Simulation summary

We ran DFT (r2SCAN) on the (001) surface of Ba2Se3 [P-1] (6.5 Å film) and found that its ionization energy is 4.12 eV.
When the (110) Zn3TiSc2 surface [P4/mmm] (4.6 Å thick layer) is calculated with GAM, the work function is 3.77 eV.
We ran MACE-MPA-0+D3(BJ) (machine-learned potential) on a neutral vacancy on the Al sublattice in AlKC2O6 [R-3] (40-atom simulation cell, with respect to the elemental phases) and found that its formation energy is 10.83 eV.
We ran HSE12s on the (100) ZnBeS2 surface [Pmn21] (10.8 Å thick layer) (remark: doubtful: it includes the strain energy of another functional's geometry) and found that its surface energy is 0.49 J/m².
When the (010) surface plane of strontium carbonate (SrCO3) [P21/m] (5.1 Å thick layer) is calculated with DFT (r2SCAN), the electron affinity is 1.76 eV.
When the (110) surface of YbB6 [Pm-3m] (11.6 Å film) is calculated with DFT (r2SCAN), the mean distance to the nearest neighbour is 1.836 Å, the distance between the film's outermost nuclei is 10.45 Å and the shortest distance between two atoms is 1.624 Å.
We ran hybrid DFT (HSE06) on the (100) stannite-type HgCu2GeTe4 surface (15.3 Å thick layer) and found that its calculated smallest direct gap is 0.600 eV.
We ran hybrid DFT (HSE06) on As incorporated on the S sublattice (next to 2 Mn and 1 Ta) in a sheet of Mn2TaS6 (1 out of 18) (remark: doubtful: this k-mesh is coarse for a metal) and found that its work function is 5.14 eV.
When Ga5P3As2 [Cm] is calculated with MACE-MPA-0 (machine-learned potential), the shear modulus (Hill average) is 41.51 GPa, the Young's modulus (Hill average) is 105.5 GPa, the Poisson's ratio (Hill average) is 0.271, the Vickers hardness (empirical estimate) is 6.268 GPa, the longitudinal speed of sound in a polycrystal is 5.429 km/s and the transverse speed of sound in a polycrystal is 3.043 km/s.
We ran DFT (PBEsol) on the (100) AuRh2Zr2 surface [P4/mbm] (7.3 Å thick layer) (remark: doubtful: the cells may differ in a second way, such as a distortion that only some of them made, so their differences needn't come from the stated change) and found that its density of states within about 0.2 eV of the Fermi level is 0.787 states/eV per atom.
When Co incorporated on the Sn sublattice in 2H-tin disulfide (1 out of 9) is calculated with mBEEF (remark: doubtful: it includes the strain energy of another functional's geometry), the substitution energy is 1.39 eV.
We ran PET-OMat-S (machine-learned potential) on Co4WTa [P63mc] and found that its volume is 12.3 Å³ per atom.